Computed values

Compound & System & Theory & Remark & Thermochemical threshold energy at 0 K [eV] \\
\hline
dissociative attachment process e + SnF$_{2}$(NH$_{2}$) → F⁻ + SnF(NH$_{2}$) in the gas phase & - & ωB97M-V//ωB97X-D3(BJ) & not checked against measurements & -0.43 \\
gas-phase ion-pair formation e⁻ + PdH(acac) → PdH⁺ + acac⁻ + e⁻ & acac: acetylacetonato & PBE0-D3(BJ)//ωB97X-D3(BJ) & not checked against measurements & 8.52 \\